RuFe3C4 [R3] by DFT (LDA) (remark: doubtful: the gap is so narrow that the bands may be inverted) → mean electron effective mass 1.26 m_e
Zr3Nb2N5 [R-3m] by SevenNet-0 (machine-learned potential) → formation energy -1.41 eV/atom
2H-Si0.5Ge0.5, -1.2% uniaxial deformation along [11-20] by Tersoff (force field) → energy relative to the unstrained cell 1.396 meV/atom, uniaxial stress, positive in tension -1.745 GPa
InGa [Pm-3m] by DFT (PBEsol) → formation energy 0.05 eV/atom
TiFeO3 [R3m] by DFT (PBE) → density 3.586 g/cm³, mean distance to the nearest neighbour 1.841 Å, lattice constant a 5.684 Å, lattice constant c 7.535 Å, mean distance from the Ti site to its 3 nearest neighbours 1.810 Å; vs lab value: TiFeO3 (R-3): density = 4.72 g/cm³
scheelite-type hafnium germanate by revPBE (remark: doubtful) → hole mass (harmonic mean over directions) 1.500 m_e
yttrium orthoaluminate [R-3c], [0001], [1-100] shear strain component = +2.25% by DFT (PBEsol) → calculated band gap 4.88 eV
Sc4Ir7Co [C2/m] by DFT (r2SCAN) → density of states within about 0.4 eV of the Fermi level 0.771 states/eV per atom
ordered Zr0.5Hf0.5O2 [P-4m2], at the lattice parameters of ZrTiO4 by DFT (PBEsol) → mean distance to the nearest neighbour 2.048 Å, mean distance from the Hf site to its 4 nearest neighbours 2.042 Å
NiTe2V2O10 [P-1] by DFT (r2SCAN) → largest spin moment on one atom 1.670 μB
ordered AgAlSe0.5S1.5 [C2], +3% biaxial strain parallel to (001) by PBE+D3(BJ) → hole mass (harmonic mean over directions) 0.584 m_e
Li4In2GaAs [R-3m], +1.6% uniaxial strain along [11-20] by DFT (PBEsol) → mean transverse strain -0.497 %
GaBAs2 [P3m1], at the lattice parameters of GaBP2 by LDA+SOC → calculated band gap 0.00 eV
Pb2ZrTiO6 [I4/m], +1.6% biaxial strain in the (001) plane, other dimensions held by DFT (PBEsol) → energy relative to the unstrained cell 7.078 meV/atom, mean in-plane stress, positive in tension 5.699 GPa
LiFe2ZnAs2 [P4mm], +2% uniaxial deformation along [001], cell otherwise fixed by MACE-MPA-0 (machine-learned potential) → energy relative to the unstrained cell 2.627 meV/atom, uniaxial stress, positive in tension 2.812 GPa
ordered PtGe0.5Si0.5 [Pmc21], -3% biaxial strain parallel to (001) by PW91 → density of states within about 0.2 eV of the Fermi level 0.258 states/eV per atom